DFT results

crystal & symmetry & case & theory & remark & result \\
\hline
ReTiBa$_2$O$_6$ & Fm$\bar{3}$m, No. 225 & - & HSE & - & formation energy per atom -2.69 eV/atom \\
PbO·2H$_2$O & Cmc2$_1$, No. 36 & - & HSE & - & calculated minimum direct band gap 3.05 eV \\
CaRh2BeB2 & Cmmm & - & GGA-PBE & - & D$_{calc}$ 6.52 g cm⁻³; decomposition energy (negative if stable) 164 meV per atom; cohesive energy E$_c$ 5.32 eV/atom; DOS at the Fermi level 0.39 per eV per atom \\
Mo$_2$Zr$_3$Si$_3$ & P6$_3$/mcm, No. 193 & non-spin-polarized & GGA-PBE & - & formation energy per atom -0.72 eV/atom \\
In$_3$TlTe$_6$ & Cm, No. 8 & - & HSE & - & calculated minimum direct band gap 1.25 eV \\
AlFeSc$_2$Si & Pmc2$_1$, No. 26 & - & r²SCAN & - & D$_{calc}$ 3.88 g cm⁻³; decomposition energy (negative if stable) 155 meV per atom; cohesive energy E$_c$ 4.64 eV/atom; DOS at the Fermi level 0.64 per eV per atom \\
LiBi3O6 & R3 & - & r2SCAN+D4 & - & formation energy per atom -1.26 eV/atom \\
In2Ga3P3S3 & Pmm2 & - & r²SCAN & - & magnetic moment 0.00 μB/atom \\
TaKO$_3$ & Pm$\bar{3}$m, No. 221 & temperature: 1200 & PET-MAD corrected by r2SCAN, by classical dynamics at 300 K & - & linear thermal expansivity at 300 K by molecular dynamics using an interatomic potential corrected by density functional theory 8.2 ppm/°C \\
NiCaC$_2$N$_2$ & P31m, No. 157 & - & the learned potential PET-OMATPES, at its own relaxed structure and not DFT's & - & equilibrium volume predicted by a machine-learned interatomic potential 15.46 Å^3/atom; formation energy ΔE$_f$ with structures relaxed and evaluated by a machine-learned interatomic potential -0.326 eV/atom; ML-potential decomposition energy (negative if stable, all structures relaxed with the same potential) 345 meV per atom \\
CuCs$_2$F$_4$ & Cmce, No. 64 & - & r²SCAN & the magnetic order is undecided & maximum atomic magnetic moment μ$_{max}$ 0.75 Bohr magnetons; μ_0M_s 0.09 T; energy by which FM order is favored over the best competing order 0.0 meV per magnetic atom \\
SnTl$_2$Te$_2$ & Cm, No. 8 & - & HSE & - & calculated band gap E$_g$ 0.66 eV \\
LiGdF4 & I41/a & - & GGA-PBE & - & D$_{calc}$ 5.17 g cm⁻³; decomposition energy (negative if stable) -27 meV per atom; cohesive energy E$_c$ 5.36 eV/atom \\
SrLiAs & P$\bar{6}$2m, No. 189 & - & r2SCAN+rVV10 & - & formation energy per atom -1.19 eV/atom \\
Fe$_4$Ca$_3$Ge$_4$ & I$\bar{4}$3m, No. 217 & - & a learned potential, which relaxed it where DFT didn't & - & volume after relaxation with a machine-learning potential only 18.40 Å^3/atom; formation energy E$_f$ from a purely MLIP-based relaxation -0.315 eV/atom; ML-predicted energy above hull at the ML-relaxed geometry 91 meV per atom \\
TaO2Cl & Cmcm & - & DD-r2SCANH with spin-orbit coupling & - & calculated band gap E$_g$ 4.72 eV \\